crystal; symmetry; system; functional; remark; result
bixbyite In2O3; -; substitutional copper impurity at the indium site (Cu_In), In sublattice position coordinated by 6 O atoms, mean separation 2.18 Å, total spin magnetization 3 μB (charge state +1), 2 μB (charge state 0); HISS; "the spin is unsure; such values missed their lab check"; "E_rel (q = +1, from the q = 0 geometry) 1.01 eV; Huang–Rhys factor for lattice relaxation after the charge-state change 0 → +1, evaluated in charge state +1 33; effective phonon energy at charge +1, +1/0 configuration coordinate 27 meV; E_rel (q = 0, from the q = +1 geometry) 1.23 eV; Huang–Rhys factor for lattice relaxation after the charge-state change +1 → 0, evaluated in charge state 0 34; effective phonon energy at charge 0, +1/0 configuration coordinate 32 meV"
third transition state in the aqueous cleavage of the Si-N bond of SiH(NH2)2-NHSiH3 (a cluster model of hydrogen-rich nitride or polysilazane) by OH⁻; -; "3 further explicit waters, etchant at 1 mol/L, associative path; at this point: Si-N breaks"; ωB97M-V/SMD//B3LYP-D4; -; "WBI of the Si–N bond to the leaving group 0.17; intrinsic atomic orbital partial charge on the central silicon atom 1.51 e; IAO partial charge of the leaving nitrogen atom -0.99 e"
Mo(321) with adsorbed HCO; -; -; optB88-vdW//rev-vdW-DF2; the same calculation in rev-vdW-DF2 missed its lab check; formation energy relative to CH4(g), H2O(g) and H2(g) 0.16 eV
regular-density glassy SiO2 (structure created by bond switching); -; one Kr atom, at rest in the deepest energy well of a single cell, centered 3.2 Å from the closest atom of the undisturbed matrix, with a closest contact of 3.24 Å between Kr and O; r2SCAN+rVV10; the glass is a bond-switching model; "highest harmonic frequency of the guest (host atoms fixed) 70 1/cm; 2nd highest harmonic eigenfrequency of the guest with the glass immobilised 40 1/cm; 3rd highest harmonic vibrational wavenumber of the guest in the rigid glass 20 1/cm"
Cu atom inserted into amorphous SrTiO3; -; Fermi energy at midgap; r2SCAN; "not checked against measurements; a learned potential made the glass"; energetically favored charge state 1 e
a-Al2O3 surface, F surface density 7.2 nm⁻²; -; reaction Al(acac)* + F* + Sn(acac)2(g) → Al(acac)2* + SnF(acac)(g) at a top Al atom (originally bonded to 2 O and 2 F), A = 1.11 nm² per surface cell; HSE06-D3(BJ)//r2SCAN+rVV10; "not checked against measurements; crowded by its periodic images; one patch of a glass that a learned potential made; the surface is metastable, as it has a lower form"; reaction energy of the ligand's uptake -0.39 eV
Si–Sn bond cleavage in SiH3-SnH3 (a cluster model of SiGeSn) by F⁻ in aqueous solution; -; with 3 extra explicit water molecules and 1 M etchant, via an associative route; ωB97M-V/SMD//B3LYP-D4; "this method missed its lab check; no saddle was found, so a constrained structure stands in for it"; "ΔE_elec of the Si–Sn bond-breaking transition state TS2 vs. separated reactants -5.1 kJ/mol; ΔE‡_elec (separated reactants → TS3, Si–O bond formation) -24.4 kJ/mol"
carbon interstitial at the Σ75 asymmetric grain boundary (3 -4 0)/(2 -11 10) in face-centered cubic copper, misorientation angle 52.2°; -; site no. 1 of 70 in order of increasing energy from a machine-learning potential, 1.04 solutes per nm²; LAK + Landauer transport; the same calculation in r2SCAN missed its lab check on pure metals' clean boundaries; "additional specific resistance due to the solute 0.065 fΩ m²; resistance-area product 0.267 fΩ m²; average probability of electron reflection 23.7 %; ballistic Landauer conductance per unit area 0.8896 ×10¹⁵ S/m²"
amorphous In-Ga-Zn oxide (In:Ga:Zn = 1:4:1); -; "O atom (neighbours Ga at 1.83 Å (which has 4 O), Ga at 1.89 Å (4 O), Ga at 1.92 Å (4 O); 2.22 Å from the defect) at an O vacancy (charge +2; the missing O was bonded to 3 Ga; nearest metals Ga at 2.0 Å, Ga at 2.1 Å, Ga at 2.2 Å, Ga at 2.9 Å and Ga at 3.5 Å)"; HSE06 ΔSCF on r2SCAN geometries; "not checked against measurements; a learned potential made the glass; includes a lasting rearrangement of the glass; without the cell's charged background, about 0.2 eV higher per unit of positive charge"; oxygen 1s core-level binding energy minus its mean value in the film without defects 0.92 eV
bare Ru(0001) versus amorphous HfO2 with 6.7 OH per nm²; -; "initial uptake of (cyclopentadienyl)trimethoxohafnium after the inhibitor bis(dimethylamino)dimethylsilane (100 Pa; a layer with a one-molecule gap in each cell wherever it stays), precursor at 10 Pa"; transition-state theory on r2SCAN+rVV10 (no better than guessing on published processes); "this method missed its lab check on sticking probabilities; first steps on ideal surfaces, not a film's selectivity; one patch of a glass that a learned potential made; this approach missed its lab check on selectivity; uptake on HfO2 may be too high; uptake on Ru(0001) may be too high"; "lg of the substrate-to-substrate uptake rate ratio, Ru(0001) divided by HfO2, T = 150 °C 0.0; lg of the substrate-to-substrate uptake rate ratio, Ru(0001) divided by HfO2, T = 250 °C 0.0; lg of the substrate-to-substrate uptake rate ratio, Ru(0001) divided by HfO2, T = 350 °C -0.3"
bare RuAl(110); -; -; r2SCAN+rVV10; -; electron work function 4.83 eV
TiAl3; No. 139; hafnium diffusing by the vacancy mechanism, on the Al sublattice, in a pair with one Al vacancy; optB86b-vdW on r2SCAN geometries; "the same calculation in r2SCAN missed its lab check; an upper bound"; activation energy for diffusion with a frozen-in vacancy concentration 0.93 eV